r²SCAN predicts that As2GeNi9 [P4/mmm] has a CIE L* of 85, a CIE 1976 a* coordinate of 0.00, a CIELAB b* of 10 and a CIELAB chroma C* of 10.
r²SCAN predicts that Co2Pd2Zr7 [Imm2] has an optical reflectivity R at 450 nm of 53 %, an optical reflectivity R at 550 nm of 56 %, an optical reflectivity R at 633 nm of 57 % and an optical reflectivity R at 650 nm of 58 %.
r²SCAN gives BaY4S6 [Cmcm] a plasma frequency of 2.65 eV, an rms electron group velocity at E_F of 4.57 ×10⁵ m/s, a ρ_0 × λ of 34.0 ×10⁻¹⁶ Ω m², a lowest Drude plasma frequency of 0.87 eV, a largest principal value of ω_p of 3.27 eV and a ρλ product along the best axis of 23.7 ×10⁻¹⁶ Ω m².
r²SCAN+U gives Mn3O12P3Sr [Imma] an elastic constant C44 of 39.1 GPa, an elastic constant C55 of 53.2 GPa and an elastic constant C66 of 46.9 GPa.
r²SCAN gives CaF5Ga [P212121] an electron band mass of 0.63 m0.
r²SCAN+rVV10 predicts that Ge3SeS2 [P21/m] has an average partial charge on germanium by Bader partitioning of 0.80 e, an average partial charge on selenium by Bader partitioning of -0.68 e and an average partial charge on sulfur by Bader partitioning of -0.87 e.
r²SCAN gives AgLaSn2 [P4/nmm] an average atomic basin volume of lanthanum from Bader analysis of 23.4 Å³, an average atomic basin volume of silver from Bader analysis of 21.6 Å³ and an average atomic basin volume of tin from Bader analysis of 30.7 Å³.
r²SCAN gives AgIr3Y4 [R-3m] an average interband ε₂ between 800 and 2500 nm of 42.
r²SCAN+rVV10 predicts that Br5PaRb [C2/c] has an average atomic basin volume of rubidium from Bader analysis of 30.2 Å³, an average atomic basin volume of protactinium from Bader analysis of 21.0 Å³ and an average atomic basin volume of bromine from Bader analysis of 40.6 Å³.
r²SCAN gives NSi3Zr5 [P63/mcm] a real part of the dielectric function at 633 nm of 8.8 and an ε_2 at 633 nm of 19.
r²SCAN predicts that In5NbZr6 [Cmmm] has a plasma frequency of 2.59 eV, an rms electron group velocity at E_F of 3.01 ×10⁵ m/s, a ρ_0 × λ of 23.9 ×10⁻¹⁶ Ω m², a lowest Drude plasma frequency of 2.21 eV, a largest principal value of ω_p of 2.82 eV and a ρλ product along the best axis of 19.9 ×10⁻¹⁶ Ω m².
r²SCAN+U+rVV10 gives Br4IMn [C2/c] an average atomic basin volume of manganese from Bader analysis of 11.5 Å³, an average atomic basin volume of iodine from Bader analysis of 39.0 Å³ and an average atomic basin volume of bromine from Bader analysis of 36.0 Å³.
r²SCAN predicts that Y2MgTe4 [Fd-3m] has a r2SCAN gap without SOC of 1.03 eV.
r²SCAN gives the 121Sb Mössbauer spectrum of P2Pd7Sb [I4/mmm] an isomer shift (IS) at the Sb site relative to InSb of 0.55 mm/s, a Sb Mössbauer quadrupole coupling constant e²qQ of -2.46 mm/s, an electric field gradient V_zz at Sb of 5.61 ×10²¹ V/m² and an asymmetry parameter of the electric field gradient at Sb of 0.00.
r²SCAN predicts that Al3Ni4Ta [R-3m] has a plasma frequency of 3.60 eV, an rms electron group velocity at E_F of 3.39 ×10⁵ m/s, a ρ_0 × λ of 14.4 ×10⁻¹⁶ Ω m², a lowest Drude plasma frequency of 3.59 eV, a largest principal value of ω_p of 3.61 eV and a ρλ product along the best axis of 14.2 ×10⁻¹⁶ Ω m².
r²SCAN gives HfPScSe [R3m] an atomic volume of 19.3 A^3/atom.
r²SCAN gives CeLi4S8Y3 [R-3m] a net magnetization of 0.06 μB per atom.
r²SCAN predicts that Ba5In2Zn [Pbam] has a formation energy from the elements of -0.33 eV atom⁻¹.
r²SCAN predicts that HSi3Sr5 [I4/mcm] has a formation energy from the elements of -0.52 eV atom⁻¹.
r²SCAN+rVV10 predicts that HgF [I4/mmm] has a Pugh's ratio B/G of 3.23, a v_l of 2.78 km/s, a transverse acoustic velocity of 1.30 km/s, a mean sound velocity v_m of 1.46 km/s, a Debye characteristic temperature of 167 K and a κ_L,min of 0.44 W/m-K.
r²SCAN gives La2PdAl4Ge2 [I4/mmm] a shortest Pd–Al distance of 2.56 Å, a shortest Al–Ge distance of 2.80 Å and a shortest La–Ge distance of 3.12 Å.
r²SCAN + SOC predicts that C2H8AgN2O4Re [P-1] has a SOC-induced valence-band spin splitting of 0.00 meV, a valence-band spin-splitting constant of 0.00 eV Å, a conduction-band spin splitting of 0.00 meV and a coefficient α of the linear-in-k spin splitting in the conduction band of 0.00 eV Å.
r²SCAN+rVV10 predicts that C12H10Cl3P [C2/c] has an electric field gradient V_zz at P of -10.6 ×10²¹ V/m² and an asymmetry parameter of the electric field gradient at P of 0.43.
HSE gives niobium ditelluride [R3m] a calculated band-gap energy of 0.00 eV. Measurements on NbTe2 (phase not stated) find a band gap of 0 eV (metallic, no gap).
r²SCAN+rVV10 predicts that Br6InPb2Tl [R3] has a hole effective mass in the ab plane of 2.8 m0 and an effective hole mass along the crystallographic c axis of 1.8 m0.
r²SCAN+rVV10 gives RbNaLiP [R3m] an electron band mass of 0.19 m0.
r²SCAN gives Ga2IrSc3 [P4/mmm] a shortest Sc–Ir distance of 2.80 Å and a shortest Sc–Ga distance of 2.89 Å.
r²SCAN+rVV10 predicts that GaInNSr2 [P21/m] has a Ga quadrupolar coupling constant C_Q (absolute value) of 61.5 MHz, a max. NQR freq. (Ga) of 32.2 MHz, an electric field gradient V_zz at N of 1.66 ×10²¹ V/m², an asymmetry parameter of the electric field gradient at N of 0.57, a N quadrupolar coupling constant C_Q (absolute value) of 0.821 MHz and a max. NQR freq. (N) of 0.733 MHz.
r²SCAN predicts that CaPt10Y [Pmmm] has an imaginary dielectric function ε_2 (interband only) at 3 eV of 11 and an imaginary dielectric function ε_2 (interband only) at 5 eV of 6.6.
r²SCAN+rVV10 gives GeTe3Ti [Pnma] a plasma frequency of 0.31 eV, an rms electron group velocity at E_F of 1.57 ×10⁵ m/s, a ρ_0 × λ of 931 ×10⁻¹⁶ Ω m², a lowest Drude plasma frequency of 0.17 eV, a largest principal value of ω_p of 0.46 eV and a ρλ product along the best axis of 495 ×10⁻¹⁶ Ω m².
r²SCAN+rVV10 gives Ba3I2P [C2/m] an atomic volume of 40.0 A^3/atom.
r²SCAN gives B2LaRhRu [F222] a La 5d contribution to N(E_F) in states per eV per La atom of 0.33, a La 4f contribution to N(E_F) in states per eV per La atom of 0.051, a Ru 4d contribution to N(E_F) in states per eV per Ru atom of 0.26, a Rh 4d contribution to N(E_F) in states per eV per Rh atom of 0.20 and a B 2p contribution to N(E_F) in states per eV per B atom of 0.14.